DFT results

* MgZrZn$_{2}$ (space group Fm$\bar{3}$m): revTPSS formation energy -0.20 eV per atom
* LaHfPd$_{2}$Ga$_{2}$ (space group P$\bar{3}$m1): hybrid DFT (HSE06) (remark: doubtful: it includes the strain energy of another functional's geometry) formation energy -0.90 eV per atom
* VW (space group Fd-3m): RPA@r2SCAN formation energy -0.06 eV per atom
* MgSnAsP (space group I212121): DFT-PBEsol formation energy -0.28 eV per atom
* ScAg$_{5}$Si (space group P4/mmm): rev-vdW-DF2 (remark: doubtful: it includes the strain energy of another functional's geometry) formation energy 0.05 eV per atom
* CsBrCl$_{2}$ (space group P6$_{3}$/mmc): PBEsol+D4 formation energy -1.24 eV per atom
* FrNa4Br5 (space group Immm): DFT (r2SCAN) formation energy -1.84 eV per atom
* CoRhAs$_{2}$ (space group Pmn2$_{1}$): hybrid DFT (HSE06) formation energy -0.36 eV per atom
* TiIrCo$_{4}$ (space group F$\bar{4}$3m): DFT (LDA) (remark: doubtful: it includes the strain energy of another functional's geometry) formation energy -0.23 eV per atom
* Ta$_{2}$Si (space group P6$_{3}$/mmc): vdW-DF3-opt2 formation energy -0.20 eV per atom; vs experiment: Ta2Si (tetragonal, I4/mcm): formation enthalpy = -30.7 kcal/mol
* Mg$_{3}$Pt$_{2}$PdGa$_{3}$ (space group P$\bar{6}$2m): DFT (r2SCAN) formation energy -0.69 eV per atom
* Ga$_{2}$SnSi$_{3}$O$_{11}$ (space group P1): MS1 (remark: doubtful: it includes the strain energy of another functional's geometry) formation energy -2.27 eV per atom
* Rb3GaH6 (space group Fm-3m): PET-OMat-S (machine-learned potential) formation energy -0.10 eV per atom
* KIBr$_{2}$ (space group P6$_{3}$/mmc): DFT-PBEsol formation energy -1.09 eV per atom
* Hf$_{2}$ZrS$_{2}$Te$_{4}$ (space group C2/m): HSE06+D3(BJ) (remark: doubtful: it includes the strain energy of another functional's geometry) formation energy -1.27 eV per atom
* BaVN3 (space group Cmcm): N12 formation energy -0.69 eV per atom